## MgBa₂Se₂F₂ (P4̄m2)
HSE results
calculated lowest direct band-gap energy E_dir: 3.627 eV

## Sn₃SrBa₂O₉ (Cmmm)
HSE results
calculated lowest direct band-gap energy E_dir: 2.890 eV